{"compound": "trigonal BaPdTeO6", "space_group": "No. 149", "method": "r2SCAN meta-GGA", "mean Bader basin volume (Ba) [Å³]": 26.0, "mean Bader basin volume (Pd) [Å³]": 11.2, "mean Bader basin volume (Te) [Å³]": 8.8, "mean Bader basin volume (O) [Å³]": 15.2}